Crystal; Symmetry; Case; Functional; Mean atomic volume [A^3/atom]
CaZrTeO6; P312; -; HSE06; 14
CaLaAlSn; Amm2; -; LDA; 28
Ti2PtSe6; C2/m; at a pressure of 3 GPa; vdW-DF-C09; 21
Mg2Y2Rh4SnSi3; P-1; P-1 order with 42% unlike pairs; MACE-MPA-0 (machine-learned potential); 18